[transition-state theory on r²SCAN+rVV10] clean ruthenium (0001) surface, reaction Ru(acac)2(CO)2 → Ru(acac)2(CO)* + CO* (Ru(acac)2(CO)2 = bis(acetylacetonato)dicarbonylruthenium) at a full inhibitor layer of acetic acid (bound by AcOH → C2H3O2* + ½ H2; 7.6 per nm²), less one molecule per cell,, lateral cell area 1.57 nm², under 10 Pa of gas (remark: not checked against measurements; a higher saddle may lie on the way; from a constrained structure, not a true saddle; the inhibitors move aside, over an unknown barrier; the top may be a constrained point on the way into the layer; with estimated vibrations): Arrhenius activation energy for reaction from the adsorbed state (250 °C) = 2.05 eV, log10 of the prefactor of the reaction from the adsorbed state in s⁻¹ at 250 °C = 11.4, log10 of the rate constant from the adsorbed state in s⁻¹ at 250 °C = -8.4, log10 of the backward rate constant (s⁻¹) at 250 °C = 6.8, base-10 logarithm of the per-site forward rate in s⁻¹ at 250 °C, assuming no reverse reaction = -15.0
[r²SCAN+rVV10] m-HfO2(-111) with surface hydroxyls present as bridging OH (2.3 nm⁻²) and terminal OH (2.3 nm⁻²), reaction O-H* + HfCl4 → O-HfCl3* + HCl at a full inhibitor layer of aniline (bound by aniline + OH* → C6H6N* + H2O; 4.6 per nm²), less one molecule per cell,, 1.31 nm² of surface per supercell: reacting H···Cl separation at the transition state = 1.33 Å, shorter of the two Hf-O distances involved in the reaction at the transition state = 2.12 Å, longer reacting Hf-O distance at the transition state = 2.15 Å, reacting O···H separation at the transition state = 1.77 Å, reacting Hf···Cl separation at the transition state = 2.68 Å
[transition-state theory on r²SCAN+rVV10] bare TiN(100), reaction [C2H3O2]* + Ru(cymene)(chd) → [C2H3O2]Ru(cymene)* + chd (Ru(cymene)(chd) = (1,3-cyclohexadiene)(p-cymene)ruthenium) at a full inhibitor layer of acetic acid (bound by AcOH → C2H3O2* + ½ H2; 5.6 per nm²), 1.78 nm² cell, gas at 10 Pa (remark: not checked against measurements; from a constrained structure, not a true saddle; its electronic state is in doubt; the final products' energy is unknown; with estimated vibrations): log10 of the net rate per site in s⁻¹ at 150 °C, ignoring competing reactions = -55.8, log10 of the net rate per site in s⁻¹ at 250 °C, ignoring competing reactions = -45.6, log10 of the net rate per site in s⁻¹ at 350 °C, ignoring competing reactions = -38.7
[transition-state theory on optB88-vdW//r²SCAN+rVV10] amorphous SiO2 with 4.1 OH/nm², MoCl5 adsorbed on a full inhibitor layer of (dimethylamino)dimethyl(octyl)silane (bound by SiMe2(nOct)(NMe2) + H* → SiC10H23* + C2H7N; 2.8 per nm²), less one molecule per cell,, lateral cell area 1.45 nm², under 10 Pa of gas (remark: not checked against measurements; a better pose may have been missed; one patch of a glass that a learned potential made; the reference layer relaxed to a lower form; the slab has a lower form; with estimated vibrations): log10(equilibrium coverage) of the molecularly adsorbed species at 400 °C, as a fraction of sites and with reactions neglected = -6.9
[r²SCAN+rVV10] clean copper (100) surface, bis(ethylcyclopentadienyl)ruthenium adsorbed on a full inhibitor layer of aniline (bound by aniline → C6H6N* + ½ H2; 3.9 per nm²), 1.01 nm² of surface per supercell (remark: crowded by its periodic images): minimum H(molecule)–C(inhibitor) distance = 2.62 Å, vertical distance of the precursor's Ru above the undisturbed layer's highest heavy atom = 1.9 Å, total Bader charge of the adsorbed molecule = -0.01 e
[transition-state theory on r²SCAN+rVV10] clean tungsten (110) surface, reaction [C4H9S]* + HfCl4 → Cl* + [C4H9S]HfCl3 at a full inhibitor layer of butanethiol (bound by BuSH → C4H9S* + ½ H2; 6.1 per nm²), lateral cell area 1.48 nm², under 10 Pa of gas (remark: not checked against measurements; from a constrained structure, not a true saddle; the final products' energy is unknown; the top may be a constrained point on the way into the layer; with estimated vibrations): log10 of the net rate per site in s⁻¹ at 150 °C, ignoring competing reactions = -44.6, log10 of the net rate per site in s⁻¹ at 250 °C, ignoring competing reactions = -36.2, log10 of the net rate per site in s⁻¹ at 350 °C, ignoring competing reactions = -30.6